First-principles data

When Ta7Mo (R-3m) (+3.6% uniaxial strain along [1-100]) is calculated with EAM (force field), the V/N is 17.9 Å^3/atom.